DFT results

Compound & Space group & System & Method & Remark & Isotropic ⁵⁷Fe hyperfine coupling a [MHz] & Axial ⁵⁷Fe hyperfine coupling b (A∥ = a + 2b) [MHz] \\
\hline
beta-Ga2O3 & C2/m & Fe on Ga's site next to Mg on Ga's site, charge +1, spin 3/2, on the Ga site with 6 O at a mean 2.00 Å and the Ga site with 6 O at a mean 2.00 Å, about C1 symmetry, nucleus: Fe with 6 O at 1.75 to 1.98 Å, part of the defect and with the most spin & PBEsol on HSE06 geometries & transition-metal guests' couplings missed their lab check; the ground state is unsure; the orbital term is left out, and may be large & -13.3 & 0.36 \\